α-SiO2 (cristobalite) (101) functionalized with 4.9 NH2 groups per nm², etch step (*O)SiF3 + HF(g) + H2O(g) → *OH + H2O(g) + SiF4(g) (HF breaking the last Si-O back bond, with H2O as the proton's relay; once the site has reacted with 2 HF), periodic slab with a lateral area of 1.63 nm²
functional: HSE06-D3(BJ)//r2SCAN+rVV10
remark: r2SCAN+rVV10 missed its lab check on barriers; a better way to the gas may need less; a higher saddle may lie on the way; a lower path may exist; a proton is already shared or passed in the adsorbed state; the saddle covers only a later part of the step; the surface is metastable, as it has a lower form
max(E_later − E_earlier) over all pairs of states on the reaction pathway, desorption included: 1.39 eV

amorphous HfO2 with 6.7 F per nm², surface Hf atom (bonded to 5 O and F, and to N of the adsorbate; 3.3 Å below the adsorbate-free surface's top heavy atom) beside intact adsorbed HfCp(NMe2)3, coverage 0.84 per nm²
functional: PBEsol ΔSCF on r2SCAN+rVV10 geometries
remark: its lab check passed, but had no case like this; one small patch, and a learned potential made the glass; the surface is metastable, as it has a lower form; its calibration, in a metal, may not carry over; less sure for a transition metal in a compound
binding energy E_b of the hafnium 4f7/2 level with respect to the vacuum level of the surface without adsorbates (calibrated to one measured line): 21.87 eV